Simulation summary

Task: estimate the ωB97M-V//ωB97X-D3(BJ) result for the gas-phase dissociation HfMeF2⁺ → HfMeF + F⁺ (remark: not checked against measurements; the spin-orbit correction may lower a closed shell slightly too much).
Answer: 0 K dissociation energy 16.91 eV

Task: estimate the HSE06 ΔSCF on r2SCAN+rVV10 geometries result for a C atom (in C8H18MoN2; bonded to N and 3 C; C-N 1.45 Å, C-C 1.53 Å) of the adsorbed product of the step O-H* + O-Mo(NtBu)2(NMe2)* → (O)2Mo(NtBu)2* + HNMe2 (earlier: Mo(NtBu)2(NMe2)2 binds at O-H and loses NMe2 as HNMe2) on amorphous SiO2 with 4.1 OH per nm² (coverage 0.69 per nm²) (remark: not checked against measurements; one small patch, and a learned potential made the glass; the surface is metastable, as it has a lower form; the product may have lower forms).
Answer: core-level C 1s binding-energy shift (relative to C bonded to N and 3 C in gaseous Mo(NtBu)2(NMe2)2) 0.20 eV

Task: estimate the r2SCAN + T-matrix and Boltzmann transport result for erbium at the gallium position in beta-gallium oxide (C2/m, #12) (octahedral Ga site, neutral charge state, defect concentration 1 × 10²⁰ cm⁻³, directionally averaged) (remark: this method missed its lab check).
Answer: 300 K lattice thermal conductivity with phonon MFPs boundary-limited to 20 nm 5.31 W m-1 K-1, 300 K lattice thermal conductivity with phonon MFPs boundary-limited to 100 nm 7.90 W m-1 K-1 and 300 K lattice thermal conductivity with phonon MFPs boundary-limited to 1000 nm 11.3 W m-1 K-1

Q: What does ωB97M-V/SMD//B3LYP-D4 with no outer waters give for the uncharged aqueous species [VO2(C2H4NO2)(H2O)] (distorted trigonal bipyramidal, singlet, ligand bound by 1 amine N and 1 carboxyl O; ligand, in any protonation state: glycinate)?
A: The WBI of the V–O bond to the ligand's carboxyl group is 0.43, the Wiberg bond index between V and the amine N of the ligand is 0.43, the Wiberg bond index (WBI) of the V–oxo bond is 1.85 and the Wiberg bond index (WBI) of the V–water bond is 0.31.

Task: estimate the LAK result for CrB-type nickel monoboride (remark: not checked against measurements).
Answer: spin-summed Fermi surface area 27.9 Å⁻², average Fermi velocity 5.81 ×10⁵ m/s and density of states at the Fermi level 0.253 states/(eV atom)

Task: estimate the DFT-r2SCAN result for an ordered alloy formed by replacing 1 out of every 8 Si atoms with B in silicon (Si) (Fd-3m, #227) (charge-neutral Si7B cell with P-43m symmetry, sheared on the (111) plane in the [11-2] direction, remaining stresses relaxed to zero).
Answer: τ_true(γ = 1.4%) 0.55 GPa, τ_true(γ = 3.5%) 1.37 GPa, τ_true(γ = 7%) 2.89 GPa, τ_true(γ = 10.5%) 4.48 GPa, τ_true(γ = 14%) 6.07 GPa and τ_true(γ = 17.5%) 7.46 GPa

Task: estimate the harmonic transition-state theory on RPBE//rev-vdW-DF2 result for scission of surface-bound Co(CH2CHCH)(CO)3 into surface-bound Co(CO)3 and CH2CHCH on the Co/Si termination of CoSi(100) (remark: no saddle, as the path falls straight to the products).
Answer: log10 of the site-normalized backward rate constant in s⁻¹ at unit coverages, 300 °C 2.4

Task: estimate the DFT (LDA) result for polar orthorhombic (Pca21) HfO2 with Ce on 6.25% of the cation sites ((001) film at -2% biaxial strain, one quasi-random Hf30Ce2O64 cell, uniform polarization reversal through the tetragonal structure) (remark: the same calculation in r2SCAN+rVV10 missed its lab check; real films switch at far lower fields).
Answer: intrinsic coercive field for forward switching, from the steepest slope of the energy path 15.8 MV/cm and theoretical intrinsic coercivity from the steepest slope of the polarization-reversal path, backward 15.3 MV/cm

Task: estimate the HSE06-D3(BJ)//r2SCAN+rVV10 with a CCSD(T) cluster correction result for the etch step (*Ge)2(*GeH)Si(OH) + HBr(g) → (*Ge)2(*GeH)SiBr + H2O(g) (HBr replacing OH) on (100)-oriented Si0.5Ge0.5 with every surface dimer passivated as Si–OH and Ge–H, on alternate sides of the dimer row (site: Si, initial bonds: O 1.66 Å, Ge 2.39 Å, Ge 2.39 Å, Ge 2.46 Å, bond broken: 1.66 Å, cell area: 1.22 nm²) (remark: not checked against measurements; one random arrangement of the alloy).
Answer: energy change on adsorption of the intact reactant (negative if bound) -0.39 eV, E_rxn (non-interacting products minus non-interacting reactants) -0.32 eV, relative energy of the adsorbed product state (separated reactants = 0) -0.69 eV and E_des of the gaseous product 0.37 eV

Q: What does HSE06 on r2SCAN geometries give for a Ga atom (bonded to 4 O; 2.97 Å from the defect) at interstitial H (charge -1; as H on metal; nearest metals Ga at 1.5 Å, Zn at 2.5 Å, In at 2.5 Å, Ga at 3.0 Å and Zn at 3.4 Å) in amorphous 1:3:2 indium-gallium-zinc oxide (remark: such values missed their lab check; a learned potential made the glass; usually not the lowest form at this charge)?
A: The ⁷¹Ga quadrupolar coupling constant C_Q is -20.2 MHz.

Q: What does DFT-r2SCAN give for an O atom (neighbours Ga at 1.90 Å (which has 3 O), Zn at 2.02 Å (4 O), In at 2.21 Å (6 O), In at 2.22 Å (6 O); 2.51 Å from the defect) at an O vacancy (charge +1; the missing O was bonded to 1 In and 2 Ga; nearest metals Ga at 1.8 Å, In at 2.0 Å, Ga at 2.2 Å, Zn at 3.4 Å and In at 3.6 Å) in amorphous 2:1:1 indium-gallium-zinc oxide (remark: not checked against measurements; a learned potential made the glass; this form is never the stable one in HSE06)?
A: The Fermi contact coupling A_iso of ¹⁷O is -44.6 MHz, the ¹⁷O hyperfine tensor eigenvalue closest to zero is -36.6 MHz, the ¹⁷O hyperfine tensor eigenvalue of second-largest magnitude is -36.7 MHz and the largest-magnitude principal value of the ¹⁷O hyperfine tensor is -60.4 MHz.

Task: estimate the RPBE + dilute-defect thermodynamics with r2SCAN vibrations result for interstitial Al in Mo3Al (Pm-3n) (in an open site, not as a dumbbell, lowest such form found) (remark: not checked against measurements).
Answer: base-10 logarithm of the equilibrium number of defects per lattice site at 400 °C in the stoichiometric compound -45.4, base-10 logarithm of the equilibrium number of defects per lattice site at 400 °C in off-stoichiometric material with 0.2 at.% excess aluminum -41.1 and base-10 logarithm of the equilibrium number of defects per lattice site at 400 °C in off-stoichiometric material with 0.2 at.% excess molybdenum -49.7

Task: estimate the ωB97M-V without VV10//ωB97X-D3(BJ) result for gaseous Si(O)Me (name: methyloxosilicon) (remark: not checked against measurements).
Answer: electronic contribution to the mean static polarizability 6.92 Å³

Q: What does dielectric-dependent range-separated hybrid r2SCAN give for Se_Sn in free-standing puckered monolayer SnSe (remark: the same atoms are lower as another defect; an unsure charge correction; such values missed their lab check)?
A: The (2-/0) transition level above the valence band is 0.84 eV, the (2-/0) transition level below the conduction band is 1.35 eV and the vacuum-referenced (0/-2) charge transition level is -4.24 eV.

Q: What does RPBE//rev-vdW-DF2 give for an adlayer of tmeda on Al/Co-terminated CoAl(110) (0.91 nm² cell, tmeda: tetramethylethylenediamine) (remark: not checked against measurements)?
A: The mean adsorption energy per adsorbate at 1.1 per nm² (negative values mean binding) is 0.27 eV and the mean adsorption energy per adsorbate at 2.2 per nm² (negative values mean binding) is 0.54 eV.

Task: estimate the r2SCAN+rVV10 result for the reaction MoCp2H2 → MoH(C5H5)2* + H* (MoCp2H2 = bis(cyclopentadienyl)dihydridomolybdenum) on bare Cu(111) (0.88 nm² cell).
Answer: Mo–H separation at the saddle point for the bond that breaks 2.65 Å, lower bound for the imaginary normal-mode frequency of the first-order saddle point 455 cm-1 and ZPE correction to the transition-state energy, relative to the separated reactants -0.13 eV

Q: What does DFT-PBEsol give for W2As3 (C2/m) (r2SCAN structure, axes b < c < a)?
A: The average Fermi velocity is 3.48 ×10⁵ m/s.

Q: What does ωB97M-V without VV10//ωB97X-D3(BJ) give for gaseous Si(NEtMe)(OMe)2 (name: (ethylmethylamido)dimethoxosilicon)?
A: The permanent dipole moment is 1.21 D.

Task: estimate the rev-vdW-DF2 result for the reaction cyclo[CH(SiH2)CHCHCHCH]* → (Cp)* + SiH2* on Si-terminated TaSi2(10-12).
Answer: silicon-carbon distance in the activated complex (bond being broken) 2.50 Å, modulus of the imaginary harmonic frequency of the transition structure on a rigid slab 226 cm-1, q_Bader(ads) at the TS -0.90 e and change in forward activation energy on including zero-point energy -0.07 eV

Task: estimate the LAK on r2SCAN geometries result for InP (F-43m) with Si on 6.25% of the In sites (1.2×10²¹ cm⁻³) (periodic array of neutral dopants, at the undoped r2SCAN+rVV10 lattice, no spin-orbit coupling) (remark: not checked against measurements).
Answer: fraction of spectral weight remaining in the unfolded band at the Fermi surface (FS) 68 %, Si-projected weight of the band at E_F 9.3 % and host band weight on the substitution site before doping (at the Fermi surface) 3.6 %

Q: What does ωB97M-V//r2SCAN+rVV10 give for the reaction Al* + 3 F* + 3 H2(g) → Al vacancy + AlH3(g) + 3 HF(g) at a top Al atom (originally bonded to 3 F and 3 O) on fluorinated α-Al2O3(0001), with 10.2 F per nm² (in a rebuilt form of the surface, 1.37 nm² cell) (remark: r2SCAN+rVV10 missed its lab check on which materials etch; the starting site has a lower form; the surface has many rebuilt forms, and lower ones may exist)?
A: The energy change of the overall reaction per etched atom is 9.63 eV.

Q: What does DFT-PBEsol give for the W2N (fcc metal with ordered N in half of its octahedral holes)(001) / bcc Mo(110) junction (stacking from bottom to top, 3:8 coincidence cell, strain ≤ 2%, close-packed rows rotated by 8° from one crystal to the next) (remark: the same calculation in r2SCAN missed its lab check; an idealized interface; a lower structure may exist)?
A: The W_ad (Mo on W2N) is 4.47 J/m2.

Q: What does r2SCAN + one-dimensional multiphonon theory with HSE06 coupling give for a missing gallium atom in zinc blende gallium arsenide (spin-polarized, total moment 1 μB at charge state -2 and 0 μB at charge state -3) (remark: from an extrapolated curve; other routes probably dominate; such values missed their lab check badly, and real capture can be far faster)?
A: The σ_p(T = 300 K) for direct multiphonon capture of a hole at a defect of charge -3 is 8.8e-21 cm².

Task: estimate the HSE06-D3(BJ)//r2SCAN+rVV10 result for tricarbonyl(trimethylenemethane)ruthenium adsorbed on a full inhibitor layer of dichlorodimethylsilane (bound by SiMe2Cl2 + H* → SiC2H6Cl* + HCl; 2.6 per nm²) on a-Si3N4 with 4.3 NH2/nm² and 4.3 NH/nm² (in-plane cell area 1.16 nm²) (remark: not checked against measurements; one patch of a glass that a learned potential made; the slab has a lower form).
Answer: adsorption energy of the intact molecule, negative when bound -0.58 eV

Task: estimate the PBE0-D3(BJ) result for gaseous Hf(vinyl)(NMe2)3.
Answer: permanent dipole moment 1.41 D, HOMO level -6.09 eV, calculated frontier orbital energy gap 5.73 eV, zero point energy 747.3 kJ mol⁻¹, S°(298 K) 599 J/(mol K) and harmonic wavenumber of the most intense infrared absorption 2970 cm-1

Task: estimate the r2SCAN on r2SCAN+rVV10 geometries result for a surface Ru atom (bonded to 9 Ru, and to C of the adsorbate; level with the adsorbate-free surface's top heavy atom; one of 2 alike) beside intact adsorbed hexafluorobutadiene on clean (0001) surface of ruthenium (adsorbate coverage of 0.99 per nm²).
Answer: ground-state q_Bader(Ru) 0.10 e and Bader atomic charge q(Ru) in the core-hole final state, hole charge counted -0.21 e

Q: What does DFT-PBEsol give for interstitial C in diamond-cubic Ge (Fd-3m) (at the measured lattice, charge 0, Cs symmetry) (remark: the ground state's spin is unsure)?
A: The shortest C–Ge bond length at the defect (64-site supercell, single k-point) is 1.849 Å.

Q: What does DD-PBE0 on HSE06 geometries give for a pair made of titanium at the hafnium position and a missing oxygen atom in monoclinic hafnium oxide (P2_1/c, #14) (charge 0, spin 1, on the O site with 3 Hf at a mean 2.08 Å, about C1 symmetry, nucleus: Ti with 6 O at 2.04 to 2.26 Å, part of the defect and with the most spin) (remark: not checked against measurements; the sign means little, as η is near 1)?
A: The nuclear quadrupole coupling constant C_Q of ⁴⁷Ti is -40.4 MHz.

Q: What does RPBE//r2SCAN+rVV10 give for the removal of one surface atom as H2O(g) on HF/α-MoO3(010) adsorption system (1.5 molecules nm⁻², initially clean surface) (1.29 nm² slab cell) (remark: not checked against measurements; an upper bound; the slab may be too thin)?
A: The ΔE_removal at the most favorable site found, with any ligands drawn from the surface is 1.10 eV.

Task: estimate the LAK on r2SCAN geometries result for an O atom (bonded to 3 In and 1 Zn; 3.83 Å from the defect) (the lower in coupling of 2 such) at an O vacancy (charge +2; the missing O was bonded to 4 In; nearest metals In at 1.8 Å, In at 2.3 Å, In at 2.7 Å, In at 2.7 Å and In at 3.4 Å) in amorphous indium-zinc oxide (1:1 In:Zn) (remark: such values missed their lab check; a learned potential made the glass; the structure isn't a minimum in HSE06; includes a lasting rearrangement of the glass).
Answer: nuclear quadrupole coupling constant C_Q of ¹⁷O -2.02 MHz

Q: What does HSE06 (partly with r2SCAN force constants) + T-matrix and Boltzmann transport give for boron at the gallium position in rhombohedral indium gallium zinc oxide (ZnInGaO4) (R3m, #160) (ordered structure, charge state +2, off-center B, free-carrier scattering neglected, defect concentration 1 × 10²⁰ cm⁻³, directionally averaged) (remark: the same calculation in r2SCAN missed its lab check on dopants that give free carriers; the real, disordered material conducts heat much less well)?
A: The lattice thermal conductivity at room temperature with defect scattering from the mass difference only is 24.6 W m-1 K-1.

Q: What does RPBE give for the coincidence interface of W(110) with Al-terminated α-Al2O3(0001) (matched at 11:4 surface cells, rotated by 7.1°, Al2O3 strained by 3% and -3.4%) (remark: not checked against measurements; an idealized interface; the partner is strained, as a thick film wouldn't be; its electronic or magnetic state is unsure)?
A: The work of separation for cleavage within the W, with its interfacial layer left attached is 6.07 J/m2.